zinc telluride ZnTe, In at the Zn position, in the q = +1 charge state by GGA-PBEsol → isotropic on-site force constant of In 7.4 eV/Å²